Computed values

- atomic Si adsorbed on Si-terminated CoSi2(111) precovered with 16.1 Si per nm², 1.12 nm² cell: optB88-vdW//rev-vdW-DF2 (remark: the same calculation in rev-vdW-DF2 missed its lab check on clean surfaces) formation energy (against SiH4(g) and H2(g)) 0.39 eV, change in adsorption energy from the clean surface (positive if weaker) 0.46 eV
- fluorine substituting for oxygen in amorphous indium gallium oxide with In:Ga = 1:1, at an O site originally bonded to Ga at 1.84 Å, Ga at 1.84 Å, In at 2.18 Å, Fermi level at the conduction band minimum, against ½F2 and ½O2: r²SCAN (remark: a learned potential made the glass; not checked against measurements; one site in one model) formation energy (charge +1) -0.50 eV